crystal; space group; system; functional; calculated band gap [eV]
Ca4MgSe5; R-3m; -; HSE06; 3.03
Zn4Se2STe; I-42m; -; HSE06; 2.41
Nb4Rh; R-3m; -; optB86b-vdW; 0.00
ScSbSe3; P21/m; +1% uniaxial strain parallel to [100]; optB86b-vdW; 0.59
Ba3InO5; I4/mcm; -; r2SCAN; 0.00
Cu2InGaSe4; I-4; +1% uniaxial strain parallel to [110]; PBEsol; 0.00
V3Ta2MoC6; P4mm; -; HSE06; 0.00
Co2RuSi2; I4/mmm; -; HSE06; 0.00
Y4TiAl5; P4/mmm; -; AM05; 0.00
Ba2ScBiO6; R-3; -; WC; 1.99
BiSbS3; Pmn21; using the BiSbSe3 cell parameters; HSE06+D3(BJ); 1.80
Cd4Zn2Se3STe2; C2; -; HSE06; 1.43